First-principles data

BLYP predicts that BCY10 in P2/m (1 + 1 superlattice) has a D(E) averaged from about 0.4 eV below to about 0.4 eV above E_F of 1.409 states/eV per atom.
DFT (PBEsol) gives C3CdMg in P2/m (1 + 1 superlattice) a median energy of optical transitions of 3.499 eV.
HSE06+D3 predicts that a sheet of Sc2Se3 has a calculated min. direct gap of 3.017 eV.
MACE-MPA-0 (machine-learned potential) gives MnPd2Si in Cmcm (remark: doubtful: it relaxed to a cell whose proportions differ from the given one's by over 8%) an E_f of -0.5 eV atom⁻¹.